r2SCAN+rVV10 gives Pd$_{3}$RhSnTe in Pmn2$_{1}$ a B$_{0}$ of 130 GPa.